PBEsol gives HfZr3O8 [R-3m] a formation energy of -3.48 eV per atom.
MS-PBEl predicts that Hg2Sn2AsSb3 [Cm] (remark: doubtful: it includes the strain energy of another functional's geometry) has a formation energy of 0.02 eV per atom.
SevenNet-l3i5 (machine-learned potential) gives ordered Hf₀.₅Zr₀.₅GeO₄ [Pm] a formation energy of -2.43 eV per atom.
r2SCAN+rVV10 predicts that 2H-SrNiO₃ has a formation energy of -2.00 eV per atom.
MS-B86bl gives Re₅Ga [Cmmm] a formation energy of 0.18 eV per atom.
HSE06 predicts that ordered Mg₀.₄Hg₀.₆S₀.₂Se₀.₈ [R3m] has a formation energy of -0.73 eV per atom.
HSE06 predicts that Ir₄In₃Sn₃ [P2/m] has a formation energy of -0.30 eV per atom.
PBEsol gives ordered BaInAs₀.₂₅P₀.₇₅ [Pm] a formation energy of -0.79 eV per atom.
WC gives InAl₄N₂As₃ [I4̄m2] (remark: doubtful: it includes the strain energy of another functional's geometry) a formation energy of -0.44 eV per atom.
PBEsol predicts that Al₂NiCu₂ [I4/mmm] has a formation energy of -0.40 eV per atom.
PBEsol gives Ni₈N [P4₂/mnm] a formation energy of 0.08 eV per atom.
rMS-RPBEl predicts that TlCdCrCl6 [P312] (remark: doubtful: it includes the strain energy of another functional's geometry) has a formation energy of -1.03 eV per atom.